{"compound": "gas-phase dissociative ionization e⁻ + BMeI → BMe + I⁺ + 2 e⁻", "method": "B2GP-PLYP-D3(BJ)//ωB97X-D3(BJ)", "remark": "not checked against measurements", "0 K thermochemical limit for the reaction [eV]": 12.80}
{"compound": "gas-phase dissociative ionization e⁻ + AlMe2(OAc) → AlMe(OAc)⁺ + CH3 + 2 e⁻", "method": "r²SCAN-D4//ωB97X-D3(BJ)", "remark": "not checked against measurements", "0 K thermochemical limit for the reaction [eV]": 9.50}
{"compound": "gas-phase ion-pair dissociation e⁻ + SiHFClI → SiHClI⁺ + F⁻ + e⁻", "method": "B2GP-PLYP-D3(BJ)//ωB97X-D3(BJ)", "remark": "not checked against measurements", "0 K thermochemical limit for the reaction [eV]": 10.57}
{"compound": "gas-phase dissociative electron attachment e⁻ + GeEt2 → GeEt + C2H5⁻", "method": "PBE0-D3(BJ)//ωB97X-D3(BJ)", "remark": "not checked against measurements", "0 K thermochemical limit for the reaction [eV]": 2.85}
{"compound": "electron-impact cracking of Hf(SH)4 gas to Hf(SH)3⁺ + SH + 2e⁻", "method": "CCSD(T)//ωB97X-D3(BJ)", "remark": "not checked against measurements", "0 K thermochemical limit for the reaction [eV]": 11.09}
{"compound": "the gas-phase dissociative ionization e⁻ + Cu(CO) → Cu⁺ + CO + 2 e⁻", "method": "ωB97M-V//ωB97X-D3(BJ)", "remark": "not checked against measurements", "0 K thermochemical limit for the reaction [eV]": 8.03}
{"compound": "gas-phase ion-pair dissociation e⁻ + MoOS2 → MoOS⁺ + S⁻ + e⁻", "method": "r²SCAN-D4//ωB97X-D3(BJ)", "remark": "not checked against measurements", "0 K thermochemical limit for the reaction [eV]": 10.58}
{"compound": "gas-phase dissociative attachment (e + GeH2(NH2) → NH2 + GeH2⁻)", "method": "CCSD(T)//ωB97X-D3(BJ)", "remark": "not checked against measurements", "0 K thermochemical limit for the reaction [eV]": 1.46}
{"compound": "gas-phase dissociative electron attachment e⁻ + Ga(hfac) → Ga⁻ + hfac", "system": "hfac: hexafluoroacetylacetonato", "method": "r²SCAN-D4//ωB97X-D3(BJ)", "remark": "not checked against measurements; an atom's spin-orbit lowering may be too small", "0 K thermochemical limit for the reaction [eV]": 4.19}
{"compound": "gas-phase dissociative electron attachment e⁻ + BH2(vinyl) → BH(vinyl) + H⁻", "method": "r²SCAN-D4//ωB97X-D3(BJ)", "remark": "not checked against measurements", "0 K thermochemical limit for the reaction [eV]": 3.39}
{"compound": "gas-phase dissociative electron attachment e⁻ + MgH(OiPr) → Mg(OiPr) + H⁻", "method": "PBE0-D3(BJ)//ωB97X-D3(BJ)", "remark": "not checked against measurements", "0 K thermochemical limit for the reaction [eV]": 2.18}
{"compound": "gas-phase dissociative ionization e⁻ + SnH3(NHMe) → SnH3⁺ + NHMe + 2 e⁻", "method": "B2GP-PLYP-D3(BJ)//ωB97X-D3(BJ)", "remark": "not checked against measurements", "0 K thermochemical limit for the reaction [eV]": 10.38}
{"compound": "gas-phase dissociative ionization e⁻ + SnMe3(OH) → SnMe3 + OH⁺ + 2 e⁻", "method": "PBE0-D3(BJ)//ωB97X-D3(BJ)", "remark": "not checked against measurements", "0 K thermochemical limit for the reaction [eV]": 16.90}
{"compound": "dissociative electron attachment to gas-phase CH2FCF3 yielding F⁻ and CH2FCF2", "system": "parent molecule: 1,1,1,2-tetrafluoroethane", "method": "r²SCAN-D4//ωB97X-D3(BJ)", "remark": "not checked against measurements", "0 K thermochemical limit for the reaction [eV]": 1.92}
{"compound": "gas-phase dissociative ionization e⁻ + IrCp(C2H4)(CO) → IrCp(C2H4)⁺ + CO + 2 e⁻", "method": "B2GP-PLYP-D3(BJ)//ωB97X-D3(BJ)", "remark": "not checked against measurements", "0 K thermochemical limit for the reaction [eV]": 9.70}
{"compound": "gas-phase dissociative ionization e⁻ + HfMeF2 → HfF2 + CH3⁺ + 2 e⁻", "method": "ωB97M-V//ωB97X-D3(BJ)", "remark": "not checked against measurements; the spin-orbit correction may lower a closed shell slightly too much", "0 K thermochemical limit for the reaction [eV]": 12.68}
{"compound": "electron-induced breakup of a free CoOI2 molecule into structurally rearranged CoOI⁺, a neutral iodine atom and 2 outgoing electrons", "method": "B2GP-PLYP-D3(BJ)//ωB97X-D3(BJ)", "remark": "not checked against measurements; includes a large, rough spin-orbit shift; a ground state's spin is unsure", "0 K thermochemical limit for the reaction [eV]": 10.49}
{"compound": "gas-phase ion-pair dissociation e⁻ + MoOCl → MoO⁺ + Cl⁻ + e⁻", "method": "ωB97M-V//ωB97X-D3(BJ)", "remark": "not checked against measurements; a ground state's spin is unsure", "0 K thermochemical limit for the reaction [eV]": 8.69}
{"compound": "dissociative electron attachment to gas-phase CCl2I yielding I⁻ and CCl2", "method": "PBE0-D3(BJ)//ωB97X-D3(BJ)", "remark": "not checked against measurements", "0 K thermochemical limit for the reaction [eV]": -1.09}
{"compound": "gas-phase ion-pair formation e⁻ + PH2(OMe) → PH(OMe)⁺ + H⁻ + e⁻", "method": "B2GP-PLYP-D3(BJ)//ωB97X-D3(BJ)", "remark": "not checked against measurements", "0 K thermochemical limit for the reaction [eV]": 10.52}
{"compound": "the gas-phase dissociative electron attachment e⁻ + Hdmae → (CH3)2NCH2CH2⁻ + OH", "system": "parent molecule: 2-dimethylaminoethanol", "method": "ωB97M-V//ωB97X-D3(BJ)", "remark": "not checked against measurements", "0 K thermochemical limit for the reaction [eV]": 3.85}
{"compound": "gas-phase dissociative electron attachment e⁻ + Al(CH2Ph)Cl2 → Al(CH2Ph)Cl + Cl⁻", "method": "B2GP-PLYP-D3(BJ)//ωB97X-D3(BJ)", "remark": "not checked against measurements", "0 K thermochemical limit for the reaction [eV]": 1.50}
{"compound": "gas-phase dissociative electron attachment e⁻ + TiCl2(OMe)2 → TiCl2(OMe) + OCH3⁻", "method": "B2GP-PLYP-D3(BJ)//ωB97X-D3(BJ)", "remark": "not checked against measurements", "0 K thermochemical limit for the reaction [eV]": 2.69}
{"compound": "gas-phase ion-pair formation e⁻ + W(tBu)Cl5 → WCl5⁻ + tBu⁺ + e⁻", "method": "PBE0-D3(BJ)//ωB97X-D3(BJ)", "remark": "not checked against measurements", "0 K thermochemical limit for the reaction [eV]": 3.95}